one O atom on free-standing monolayer h-BN with a 21.8° tilt boundary of pentagons and heptagons, with B-B bonds, the relaxed defect's two sides differ, and one is called the upper, where it lands from above by HSE06-D3(BJ) on r2SCAN+rVV10 geometries (remark: the gap may be that of the cell's other boundary) -> calculated HOMO–LUMO gap at the Γ point in a periodic sheet of 96 atoms 4.31 eV
free-standing 1H-MoSe2 monolayer with one top-face Se monovacancy and a single Ar atom on the sheet, in its physisorption well on the way out below by HSE06-D3(BJ) on r2SCAN+rVV10 geometries -> calculated HOMO–LUMO gap at the Γ point in a periodic sheet of 80 atoms 1.59 eV